When CuSn₂Bi₃ (No. 164) is calculated with r2SCAN+rVV10, the crystallographic density Dx is 8.12 g/cm3, the energy relative to competing phases is 178 meV atom⁻¹, the cohesive energy is 2.94 eV per atom and the DOS at EF is 0.26 per eV per atom.
We ran DFT-r2SCAN on Ti2NbAl (Cmcm) and found that its crystallographic density Dx is 5.34 g/cm3, its cohesive energy is 5.15 eV per atom and its DOS at EF is 0.706 per eV per atom.